First-principles data

According to PBEsol on r²SCAN+rVV10 geometries, an m-Hf0.5Zr0.5O2 (-111) slab in vacuum (P21/c, 6 cation layers) (Hf and Zr in alternate planes, with 2 H2O taken up on each face, doped with 1 Ge for Hf per 44 Å² cell, dopants in the second cation layer at the face with the higher vacuum level before doping) (remark: not checked against measurements) has a solution energy (taking up rutile GeO2 and giving off monoclinic HfO2) of 0.883 eV per Ge. At the r²SCAN on r²SCAN+rVV10 geometries level, an unsupported 6-cation-layer slab model of the rutile (P42/mnm) SnO2 (110) surface (2x1 cell, bare film, Ge-doped at 1 Sn sites, cell area 43 Å², dopants at the surface cation sites) (remark: not checked against measurements) shows a solution energy (taking up rutile GeO2 and giving off rutile SnO2) of 0.371 eV per Ge and a change on doping in the vacuum-level step (face near the dopants minus far face) of 0.22 eV. At the r²SCAN on r²SCAN+rVV10 geometries level, an unsupported 6-cation-layer slab model of the rutile (P42/mnm) TiO2 (110) surface (2x1 cell, bare film, Ge-doped at 1 Ti sites, cell area 38 Å², dopants at the surface cation sites) (remark: not checked against measurements) shows a solution energy (taking up rutile GeO2 and giving off rutile TiO2) of 0.232 eV per Ge and a change on doping in the vacuum-level step (face near the dopants minus far face) of 0.02 eV.